Compound, Symmetry, Case, Theory, Result
Cu2HgSnTe4, I-4, -, "Boltzmann transport at a constant relaxation time (r2SCAN's bands fitted to HSE06's, with spin-orbit coupling)", peak power factor with electrons at 300 K for 10 fs 4.6 μW/(cm K²); peak power factor with electrons at 300 K for 10 fs along the best axis 5.4 μW/(cm K²); peak power factor with holes at 300 K for 10 fs 4.4 μW/(cm K²); peak power factor with holes at 300 K for 10 fs along the best axis 4.4 μW/(cm K²); Seebeck coefficient without doping at 300 K -158 μV/K; conductivity mass with 10²⁰ electrons per cm³ at 300 K 0.29 mₑ
HgCdTeSe, R3m, "temperature: 300, bands: hse06, doping: 20", "Boltzmann transport at a constant relaxation time (r2SCAN's bands fitted to HSE06's, with spin-orbit coupling)", peak power factor with electrons at 300 K for 10 fs 0.5 μW/(cm K²); peak power factor with electrons at 300 K for 10 fs along the best axis 0.5 μW/(cm K²); ratio of the best axis's peak power factor with electrons at 300 K to the worst axis's at that doping 1.2; Seebeck coefficient with 10²⁰ holes per cm³ at 300 K from the bands alone 65 μV/K; conductivity mass with 10²⁰ holes per cm³ at 300 K 0.39 mₑ; complexity factor with 10²⁰ holes per cm³ at 300 K 1.4
AgAt, F-43m, -, "Boltzmann transport at a constant relaxation time (r2SCAN's bands fitted to HSE06's, with spin-orbit coupling)", peak power factor with electrons at 300 K for 10 fs 1.0 μW/(cm K²); peak power factor with electrons at 300 K for 10 fs along the best axis 1.0 μW/(cm K²); peak power factor with holes at 300 K for 10 fs 5.4 μW/(cm K²); peak power factor with holes at 300 K for 10 fs along the best axis 5.4 μW/(cm K²); conductivity mass with 10²⁰ holes per cm³ at 300 K 0.60 mₑ; Seebeck coefficient with 10²⁰ holes per cm³ at 300 K from the bands alone 105 μV/K